formula, theory, remark, valence offset (film less substrate) [eV], conduction offset (film less substrate) [eV]
P-3m1 Ge2As2Te5(0001) on R-3 SbI3(0001), r²SCAN+rVV10 with HSE06 band edges, -, 1.34, -0.398
"trigonal CaMg₂N₂ (0001) grown on tetragonal CuBSe₂ (110), fit 2", r²SCAN+rVV10 with HSE06 band edges, -, 0.752, 1.71
tetragonal PtS (100) grown on orthorhombic SrZnO₂ (101), r²SCAN+rVV10 with HSE06 band edges, -, 1.78, -0.511
zinc-blende BeTe (110) grown on tetragonal CdZnTe₂ (100) [zincblende (110)], r²SCAN+rVV10 with HSE06 band edges, -, -0.0797, 0.775
R-3 Ba2BiSbO6(0001) on P63/mmc MoTe2(0001), r²SCAN+rVV10 with HSE06 band edges, -, 0.765, 2.26
cubic CdTe (110) grown on zircon-type HfSiO₄ (101), r²SCAN+rVV10 with HSE06 band edges, -, 2.23, -3.77
I-42d CuAlSe2(101) on P-3m1 Ho2O2Se(0001), r²SCAN+rVV10 with HSE06 band edges, 4f levels left out, 0.155, -0.498
F-43m YPtSb(110) on Pnma GeSe(100), r²SCAN+rVV10 with HSE06 band edges, -, 0.962, 0.273
triclinic In₄Sn₃O₁₂ (01-1) grown on post-perovskite CaPtO₃ (011), r²SCAN+rVV10 with HSE06 band edges, -, -1.62, -1.95
I-42d SiO2(001) on I-42d ZnGeAs2(100), r²SCAN+rVV10 with HSE06 band edges, -, -4.21, 2.59
tetragonal CaHI (001) grown on tetragonal BaCu₂O₂ (001), r²SCAN+rVV10 with HSE06 band edges, -, -2.51, -1.18
tetragonal LaCuOSe (100) grown on half-Heusler YNiSb (110), r²SCAN+rVV10 with HSE06 band edges, -, -1.35, 0.876
Fm-3m RbF(100) on Fd-3m Si(100), r²SCAN+rVV10 with HSE06 band edges, -, -5.63, 0.998
C2/c BiO2(100) on P63mc AlN(11-20), r²SCAN+rVV10 with HSE06 band edges, -, -0.464, -3.80
cubic CdTe (111)B grown on monoclinic VS₄ (11-1), r²SCAN+rVV10 with HSE06 band edges, -, 0.295, 0.0277
ε-GaSe (0001) grown on hexagonal Al₅C₃N (0001), r²SCAN+rVV10 with HSE06 band edges, -, -0.633, -1.15